Simulation summary

the first transition state in the aqueous oxidation of the Si-Si bond of SiF3-SiH2PH2 (a cluster model of phosphorus-doped silicon) by H2O2 (3 further explicit waters, etchant at 1 mol/L, multistep oxidation; at this point: Si-O forms) was studied in B3LYP-D4/C-PCM, where its d(Si–Si) for the bond to the leaving group equals 2.337 angstrom, its unsigned wavenumber of the imaginary mode equals 103 cm^-1, its forming Si–O bond distance equals 2.215 angstrom and its angle between the forming bond and the leaving-group bond equals 84 deg.

Within B3LYP-D4/C-PCM, the second transition state in the aqueous oxidation of the Si-Si bond of SiF3-SiH2PH2 (a cluster model of phosphorus-doped silicon) by H2O2 (3 further explicit waters, etchant at 1 mol/L, multistep oxidation; at this point: H transfer) is found to have a d(Si–Si) for the bond to the leaving group of 2.352 angstrom and an unsigned wavenumber of the imaginary mode of 467 cm^-1.

Within B3LYP-D4/C-PCM, the second intermediate in the aqueous cleavage of the Si-Si bond of Si(OH)2-Si on an edge of a ten-atom cage cut from silicon and capped with H, as on a (100) face (a cluster model of silicon) by water (helped by NH3) (3 further explicit waters, etchant at 1 mol/L, associative path; at this point: with the bond broken and a new group on the center) is found to have a d(Si–Si) for the bond to the leaving group of 4.153 angstrom.

the first TS of aqueous HO₂⁻-mediated Si-Si bond oxidation in the silicon model cluster Si(OH)₃-Si(SiH₃)₃ (3 further explicit waters, etchant at 1 mol/L, multistep oxidation; at this point: Si-O forms and H transfer) was studied in B3LYP-D4/C-PCM, where its d(Si–Si) for the bond to the leaving group equals 2.337 angstrom, its unsigned wavenumber of the imaginary mode equals 102 cm^-1, its forming Si–O bond distance equals 2.408 angstrom and its angle between the forming bond and the leaving-group bond equals 78 deg.